{"compound": "Si–Si bond scission in Si(OH)₃-Si(OH)₃ (Si cluster model) by aqueous OH⁻", "system": "3 further explicit waters, etchant at 1 mol/L, associative path", "method": "ωB97M-V/C-PCM//B3LYP-D4", "remark": "this method missed its lab check; the change with temperature is unreliable; B3LYP-D4 and ωB97M-V disagree, so the saddle may be misplaced", "log₁₀(k_TST/s⁻¹) per bond (80 °C, [etchant] = 1 M)": 6.1}
{"compound": "fluorinated rutile TiO₂(110) surface with 5.2 terminal and 5.2 bridging F atoms per nm²", "system": "etch step *TiF + HF(g) → *TiF-F + H (on 1 O) (HF splitting its H-F bond), 1.15 nm² cell", "method": "transition-state theory on r2SCAN+rVV10", "remark": "not checked against measurements; sensitive to the slab's thickness; the surface is metastable, as it has a lower form", "log10 of the rate of passing over the activation barrier in s⁻¹ per available site, gas reactant at 1 Torr, 25 °C": -12.1, "log10 of the rate of passing over the activation barrier in s⁻¹ per available site, gas reactant at 1 Torr, 250 °C": -6.0, "log10 of the rate of passing over the activation barrier in s⁻¹ per available site, gas reactant at 1 Torr, 600 °C": -2.7, "base-10 logarithm of the forward rate constant in s⁻¹ at 25 °C, with the adsorbed state as the initial state": -7.0, "base-10 logarithm of the forward rate constant in s⁻¹ at 250 °C, with the adsorbed state as the initial state": 0.9, "base-10 logarithm of the forward rate constant in s⁻¹ at 600 °C, with the adsorbed state as the initial state": 5.0}
{"compound": "Ge dangling bond (backed by two Si and one Ge) with N in place of the Ge near the interface of SiO2 on relaxed Si0.25Ge0.75(001)", "system": "0.9 Å into the Si0.25Ge0.75 from interface 1", "method": "DFT-r2SCAN", "remark": "one site in one model; not checked against measurements", "passivation reaction energy (negative if exothermic) exchanging atoms with N2 molecules and Ge (Fermi level at mid-gap of Si0.25Ge0.75) [eV]": -0.30}
{"compound": "amorphous ternary oxide containing indium and gallium in a mole ratio of 2 to 1", "system": "In atom (bonded to 5 O; 3.04 Å from the defect) at interstitial H (charge -1; as a hydroxyl; nearest metals Ga at 2.4 Å, In at 2.6 Å, Ga at 2.8 Å, In at 3.0 Å and In at 3.1 Å)", "method": "LAK on r2SCAN geometries", "remark": "such values missed their lab check, which had only other elements; a learned potential made the glass; metals trap two of the electrons, and in HSE06 such forms are almost never as stable as charge +1", "indium-115 quadrupolar coupling C_Q [MHz]": 326}
{"compound": "InMe3 adsorbed on Si(100)-(2×1), with one Br on each dimer atom", "system": "coverage 0.85 per nm², intact", "method": "r2SCAN+rVV10", "remark": "not checked against measurements; at best metastable, as a reacted form is lower in r2SCAN+rVV10", "energy of adsorption, negative when adsorption is favorable [eV]": -0.49}
{"compound": "the first intermediate in the aqueous cleavage of the Ge-Si bond of Ge(SiH3)2(OH)-SiH3 (a cluster model of SiGe) by water (helped by NH3)", "system": "3 further explicit waters, etchant at 1 mol/L, associative path; at this point: adduct", "method": "B3LYP-D4/C-PCM", "Ge–Si(leaving group) distance [angstrom]": 2.386}
{"compound": "rocksalt MgO", "system": "Pdᵢ, in the lowest form on its migration path", "method": "DFT-HSE06", "remark": "not checked against measurements", "relaxation volume in charge state 0 [Å³]": 32.5}
{"compound": "β-Si3N4", "space_group": "P63/m", "system": "P on Si's site next to Ti on Si's site, charge -2, spin 1/2, about C1 symmetry, nucleus: Si with 4 N at 1.68 to 1.75 Å, 3.1 Å from the atom with the most spin, the lower in isotropic coupling's size of 2 such", "method": "PBEsol on HSE06 geometries", "Voronoi atomic spin population ρ [electrons]": 0.021}
{"compound": "amorphous ternary oxide containing gallium and zinc in a mole ratio of 1 to 5", "system": "Zn atom (bonded to 3 O; to 4 O without the defect; 1.65 Å from the defect) at an O vacancy holding one H (charge -1; as H on metal; the missing O was bonded to 4 Zn; nearest metals Zn at 1.6 Å, Zn at 1.7 Å, Zn at 1.7 Å, Zn at 2.2 Å and Zn at 3.5 Å)", "method": "DFT-r2SCAN", "remark": "not checked against measurements; a learned potential made the glass; metals trap two of the electrons, and in HSE06 such forms are almost never as stable as charge +1; without the cell's charged background, about 0.2 eV higher per unit of positive charge; with the core hole its sign may differ", "ΔEB(Zn 1s, initial state) with respect to the pristine-film Zn average [eV]": 0.78, "Zn 1s binding energy shift without final-state effects, relative to the same atom in the absence of the defect [eV]": 0.67}
{"compound": "α-cristobalite SiO₂(101) with a single-silanol density of 4.9 nm⁻²", "system": "band of the Si-O stretch of OH bonded to Si (one mode per cell) at the reacting site after the step O-H* + InMe3 → O-InMe2* + CH4, 1.6 nm² cell", "method": "DFT-PBEsol", "remark": "such values missed their lab check in r2SCAN+rVV10; the product may have lower forms", "vibrational frequency in the harmonic approximation [cm-1]": 906}
{"compound": "cubic InAl₃P₄", "space_group": "P4̄3m, No. 215", "system": "Naᵢ, an ordered alloy", "method": "HSE06 + a hydrogenic model with r2SCAN's band mass", "remark": "a lower state may be missing; the host's gap may be too narrow; this method missed its lab check", "(+1/0) thermodynamic transition level above the valence band edge [eV]": 2.32, "(+1/0) thermodynamic transition level below the conduction band edge [eV]": 0.08}
{"compound": "cubic OsAl", "space_group": "Pm3̄m, No. 221", "system": "neutral V_Os, rich limits set by the pure elements or spontaneous vacancies, ignoring other compounds", "method": "RPBE on r2SCAN geometries", "remark": "not checked against measurements", "formation energy under Os-rich conditions [eV]": 1.25, "formation energy under Al-rich conditions [eV]": 0.53}
{"compound": "amorphous ternary oxide containing gallium and zinc in a mole ratio of 1 to 2", "system": "Zn atom (bonded to 4 O at 1.90 to 2.00 Å), defect-free, quenched sample 3", "method": "HSE06 on r2SCAN geometries", "remark": "such values missed their lab check; a learned potential made the glass", "C_Q (e²qQ/h) of ⁶⁷Zn [MHz]": 18.6}
{"compound": "clean m-ZrO₂(1̄11)", "system": "S atom (bonded to 6 F) of intact adsorbed SF6, coverage 0.75 per nm²", "method": "r2SCAN ΔSCF on r2SCAN+rVV10 geometries", "remark": "not checked against measurements; functionals disagree widely", "ΔBE_initial(S 2p3/2) vs. S bonded to 6 F in SF₆(g) [eV]": 0.75}
{"compound": "hydroxylated (0001) surface of α-Al₂O₃ at a bridging OH coverage of 15.3 nm⁻²", "system": "band of the bend of CH bonded to two C and Ru (mixed with the C-C stretch of CH bonded to two C and Ru; the highest in wavenumber of 5 such; 2 modes per cell) at the reacting site after the step O-H* + RuCp2 → O-Ru(C5H5)* + CpH, 1.4 nm² cell", "method": "r2SCAN+rVV10", "remark": "such values missed their lab check in r2SCAN+rVV10; the product may have lower forms", "ν̃_harm of the band's lowest-wavenumber component [cm-1]": 1409, "upper end of the band's harmonic frequency range [cm-1]": 1417}
{"compound": "adsorbate-free hexagonal La₂O₃(0001)", "system": "O atom (in OH; bonded to H, and to 2 La of the surface; accepting an H bond from O) of reacted H2O2 (split into 2 × OH (on La)), coverage 0.83 per nm²", "method": "r2SCAN ΔSCF on r2SCAN+rVV10 geometries", "remark": "not checked against measurements; other products may be lower; a little less sure, as it converged slowly", "O 1s binding energy shift relative to the O atom bonded to H and O in gas-phase H₂O₂ [eV]": -5.73, "final-state (screening) part of the O 1s shift relative to O bonded to H and O in gaseous H₂O₂ [eV]": -2.58}
{"compound": "Ni-for-Ti substitutional defect at the coincidence heterointerface between C54 TiSi₂(001) and Si-terminated 3C-SiC(111)", "system": "substituting for Ti 1.4 Å from the interface plane, one solute atom per 0.59 nm², matched at 3:7 surface cells, rotated by 10.7°, SiC strained by 1.6% and 1%, with a the shortest axis and c the longest", "method": "DFT-r2SCAN", "remark": "not checked against measurements; an idealized interface, with no sites tried inside the SiC; the solute relaxes over 1 Å off that site", "segregation energy E_seg (zero: solute substituting in bulk TiSi₂, negative: bound) [eV]": -1.21}
{"compound": "gaseous GeClBr2", "system": "name: dibromochlorogermyl radical", "method": "binary-encounter-Bethe (BEB) theory on G0W0 levels//ωB97X-D3(BJ)", "remark": "not checked against measurements", "electron energy at the ionization cross section maximum [eV]": 61}
{"compound": "(101̄0) LaCl₃", "system": "reaction La* + Cl* + Htfac(g) → La(tfac)* + HCl(g) (tfac = trifluoroacetylacetonate) at a top La atom (originally bonded to 8 Cl), 1.96 nm² cell", "method": "ωB97M-V//r2SCAN+rVV10", "remark": "not checked against measurements", "reaction energy for uptake of the ligand [eV]": -0.22}
{"compound": "bare TiN(100) surface", "system": "ordered monolayer of the thiol C12H23F3S (R-SH → RS* + ½ H2, R = 12,12,12-trifluorododecyl), 3.74 molecules per nm², 1 per cell", "method": "rev-vdW-DF2", "remark": "this kind of calculation missed its lab check", "z_max(molecules) − z_max(uncoated surface), excluding H atoms [angstrom]": 12.5}
{"compound": "clean Pt(111)", "system": "Cl atom (bonded to 3 Pt of the surface) of reacted Si2Cl6 (split into Cl3Si (on Pt), Cl2Si (on Pt) and Cl (on Pt)), coverage 0.94 per nm²", "method": "r2SCAN on r2SCAN+rVV10 geometries", "remark": "other products may be lower", "ground-state q_Bader(Cl) [e]": -0.30, "atoms-in-molecules (AIM) charge on Cl with the core vacancy present and its charge counted [e]": 0.04, "adsorbate's uptake of Bader electrons in response to core ionisation (overstates the charge transfer)": 0.71}
{"compound": "thermal MoOCl₄–SiH₄–H₂ ABC ALD cycle for MoSi₂ on the Mo/Si-terminated (110) face of tetragonal MoSi₂", "system": "doses: 10 Pa for 2 s then 100 Pa for 10 s then 100 Pa for 10 s, with 5 s purges", "method": "a mean-field microkinetic model on rev-vdW-DF2 (worse than guessing on published processes)", "remark": "this model missed its lab check; some by-products' volatility is assumed; rests on which adsorbates are assumed to crowd each other; the precursor may go on decomposing, so the real window may end far lower; the film may be impure; by-products leave only because the model's crowding weakens their binding; a dose's limit may be the assumed depth at some temperatures", "ALD window lower temperature limit, 50–400 °C scan [°C]": 375, "upper bound of the ALD temperature window, 50–400 °C scan [°C]": 400}
{"compound": "4H-SiC", "space_group": "P6₃mc, No. 186", "system": "Fe_Si, on the hexagonal site of Si, net spin 4 μB at charge 0 and 5 μB at charge -1", "method": "HISS", "remark": "such values missed their lab check", "ΔE_rel at q = 0, initial geometry q = -1 [eV]": 0.31, "Huang–Rhys factor for lattice relaxation after the charge-state change -1 → 0, evaluated in charge state 0": 4.1, "ħΩ (charge 0, 0/-1 configuration coordinate) [meV]": 66, "ΔE_rel at q = -1, initial geometry q = 0 [eV]": 0.33, "Huang–Rhys factor for lattice relaxation after the charge-state change 0 → -1, evaluated in charge state -1": 4.2, "ħΩ (charge -1, 0/-1 configuration coordinate) [meV]": 70}
{"compound": "amorphous ternary oxide containing indium and gallium in a mole ratio of 1 to 5", "system": "O atom (neighbours Ga at 1.80 Å (which has 4 O), Ga at 1.82 Å (3 O); 2.64 Å from the defect) at an O vacancy (charge 0; the missing O was bonded to 1 In and 2 Ga; nearest metals Ga at 1.3 Å, Ga at 1.8 Å, In at 2.4 Å, Ga at 3.3 Å and Ga at 3.6 Å)", "method": "r2SCAN with half a core hole", "remark": "such values missed their lab check; a learned potential made the glass", "ΔE_onset (O K-edge XAS, relative to the same atom without the defect) [eV]": -1.26, "O K-edge NEXAFS centroid shift referenced to the same atom without the defect [eV]": -0.32}
{"compound": "hafnon (HfSiO₄)", "system": "(Si_Hf + N_O) complex, charge 0, spin 1/2, about Cs symmetry, nucleus: Si with 5 O at 1.80 to 2.00 Å, 1 N at 1.93 Å and 1 Si at 2.61 Å, part of the defect, 1.93 Å from the atom with the most spin", "method": "r2SCAN on HSE06 geometries", "Voronoi atomic spin population ρ [electrons]": -0.015}
{"compound": "isolated slab of 6 cation layers cleaved from bulk rutile SnO₂ (P42/mnm) along the (110) plane", "system": "2×1 cell, bare, doped with 2 Al for Sn and 1 O vacancy per 43 Å² cell, dopants in the outermost cation layer", "method": "r2SCAN+rVV10", "remark": "not checked against measurements; the k-mesh can miss a band edge", "ionization energy of the surface near the dopants [eV]": 7.81, "ionisation energy of the far face [eV]": 7.76, "electron affinity of the surface near the dopants [eV]": 6.42, "electron affinity (EA) at the face farther from the dopants [eV]": 6.37, "calculated E_gap (counting any surface states) [eV]": 1.40}
{"compound": "interstitial H near the interface of nitrided SiO2 on the polar faces of 4H-SiC", "system": "4.7 Å into the 4H-SiC from interface 2, the C face, (000-1), of 4H-SiC against nitrided SiO2, bonded to 1 C at charge +1, bonded to 4 Si at charge -1", "method": "DFT-HSE06", "remark": "one site in one model; its depth differs with its charge; this method missed its lab check", "trap energy ET − EV for the +1/-1 transition, with EV of 4H-SiC [eV]": 1.81, "energy of the 4H-SiC CBM above the +1/-1 transition level [eV]": 1.32, "+1/-1 trap level above the valence band edge of amorphous SiO₂ [eV]": 4.14, "conduction band minimum of amorphous SiO₂ minus the (+1/-1) charge transition level [eV]": 3.34}
{"compound": "polar orthorhombic ZrO₂ with Ti substituting for 12.5% of the cations", "system": "(111) film at -2% biaxial strain, one quasi-random Zr28Ti4O64 cell, uniform polarization reversal with the polar and spacer layers swapping roles", "method": "HSE06 on r2SCAN+rVV10 geometries", "calculated E_gap (at the transition state) [eV]": 4.77}
{"compound": "interstitial O near the interface of amorphous Al2O3 on amorphous SiO2", "system": "5.5 Å into the amorphous Al2O3 from interface 2, bonded to 1 O at charge +2, bonded to 2 Al at charge -2", "method": "TASK", "remark": "one site in one model; includes a wider rearrangement of the stack; the defect moves or rebonds away from this site; not converged with the cell's size; its depth differs with its charge; the same calculation in HSE06 missed its lab check", "U_eff (q = 0) [eV]": 1.10, "U_eff (q = -1) [eV]": -0.74}
{"compound": "amorphous ternary oxide containing indium and zinc in a mole ratio of 1 to 3", "system": "O atom (bonded to 4 Zn; 2.82 Å from the defect) at interstitial H (charge -1; as a hydroxyl; nearest metals Zn at 2.3 Å, Zn at 2.4 Å, Zn at 2.4 Å, In at 2.7 Å and Zn at 2.8 Å)", "method": "HSE06 on r2SCAN geometries", "remark": "such values missed their lab check; a learned potential made the glass; it may ionize in a larger cell; metals trap two of the electrons, and in HSE06 such forms are almost never as stable as charge +1; includes a lasting rearrangement of the glass", "C_Q (e²qQ/h) of ¹⁷O [MHz]": 1.19}
{"compound": "Pd2Al3", "space_group": "P-3m1", "system": "free-standing 0.49 nm diameter [2-1-10] nanowire, 5 atoms per repeat, as Al3Pd2, 300 K, current along the wire", "method": "DFT-r2SCAN", "remark": "not checked against measurements; partly reconstructed from the ideal cut", "ballistic Landauer conductance [G₀]": 3.00, "ballistic conductance per unit area [×10¹⁵ S/m²]": 1.23, "bulk-normalized ballistic conductance per area": 2.29, "conductivity relative to bulk at the same constant relaxation time": 2.51}
{"compound": "cation-codoped polar orthorhombic ZrO₂ containing Sc (12.5% of cation sites) and W (6.25% of cation sites)", "system": "stress-free, one quasi-random Zr26Sc4W2O64 cell", "method": "DFT (LDA)", "remark": "not checked against measurements", "B_VRH [GPa]": 205, "Hill shear modulus, GH [GPa]": 104}